DFT results

| crystal | symmetry | case | theory | remark | result |
|---|---|---|---|---|---|
| CdMn3Se2Te2 | R3m | at 1 GPa | PBEsol+DMFT | not the ground state | maximum long-time d-shell magnetic moment in the paramagnetic phase 4.445 μ_B; instantaneous d-shell moment (maximum over sites) 4.492 μ_B |
| Fe4RuZr5 | P4/mmm | constrained to the Ti5RuFe4 lattice | PBEsol+DMFT | - | maximum long-time d-shell magnetic moment in the paramagnetic phase 0.184 μ_B; instantaneous d-shell moment (maximum over sites) 1.615 μ_B; quasi-particle mass in units of the bare band mass 1.258 |
| RhSn2 | Cmce | -2% uniaxial strain parallel to [100] | PBEsol+DMFT | - | maximum long-time d-shell magnetic moment in the paramagnetic phase 0.000 μ_B; instantaneous d-shell moment (maximum over sites) 1.129 μ_B; quasi-particle mass in units of the bare band mass 1.050 |
| CrRuGa | P3m1 | - | PBEsol+DMFT | - | maximum long-time d-shell magnetic moment in the paramagnetic phase 3.054 μ_B; instantaneous d-shell moment (maximum over sites) 3.403 μ_B |